| Crystal | Symmetry | Functional | Remark | Highest magnetic moment on any atom [μB] | Magnetic polarization J [T] | Magnitude of the spin polarisation of the Fermi-level density of states [%] | min(E_non-FM) − EFM [meV per magnetic atom] |
|---|---|---|---|---|---|---|---|
| CrTi3Se6S2 | P-3m1 | r2SCAN+rVV10 | the magnetic order is undecided | 2.61 | 0.10 | 42 | 0.0 |